Calculated properties

Within HSE06 hybrid DFT, a germanium atom occupying an iridium lattice site in tetragonal VIr (sublattice concentration 1/16) is found to have a density of states N(E) averaged over approximately EF ± 0.4 eV of 0.580 states/eV per atom.
the (110) tetragonal Mg4RhNi surface in P4/mmm, No. 123 (film thickness 8.8 Å) was studied in r2SCAN meta-GGA, where its mean nearest-neighbor separation equals 2.581 Å, its slab thickness between the outermost nuclei equals 6.762 Å and its closest atom–atom distance equals 2.467 Å.
The (11-20) surface of Zr4GeC2As in P-6m2 (8.4 Å film) was studied in HSE06 hybrid DFT, where its calculated VBM–CBM gap equals 0.00 eV.
Neutral mercury on the sulfur site (next to 4 Hg) in tetragonal CdHg2S3 in I-4m2, No. 119 (vs. pure elements, 30 atoms/cell) was studied in PET-OMat-S (machine-learned potential), where its defect formation energy equals 1.63 eV.
Within RS-DDH, a neutral sulfur-site vacancy (4-fold site) in orthorhombic CaSn2S5 in Pmmn, No. 59 (32 atoms per supercell) is found to have a calculated largest eigenvalue gap in the neighborhood of the Fermi level of 2.251 eV and a calculated HOMO-LUMO energy gap ΔEHL of 2.251 eV.
Within optB88-vdW, a chlorine atom occupying a nitrogen lattice site (site 4 of 4) in monoclinic Hf5TiN6 in P2/m, No. 10 (sublattice concentration 1/12) is found to have a density of states N(E) averaged over approximately EF ± 0.4 eV of 0.338 states/eV per atom.
Within r2SCAN meta-GGA, a neutral C interstitial in Ni4Ag3In3 in P-3m1 (30-atom cell, from the pure elements) is found to have a defect formation energy of 0.55 eV.
orthorhombic Ag2Cd4InGaSe8 in Amm2, No. 38 was studied in AM05, where its average electron effective mass equals 0.05 m0.